When an isolated Xe⁰–Cs⁰ atom pair (pair energy minus the sum of the isolated-atom energies, lowest state found) is calculated with scalar-relativistic r2SCAN (remark: not checked against measurements), the two-body interaction energy at 0.8 Å separation is 826.2 eV, the two-body interaction energy at 0.9 Å separation is 539.5 eV, the two-body interaction energy at 1 Å separation is 360.5 eV, the two-body interaction energy at 1.1 Å separation is 250.0 eV, the two-body interaction energy at 1.2 Å separation is 178.4 eV and the two-body interaction energy at 1.3 Å separation is 129.9 eV.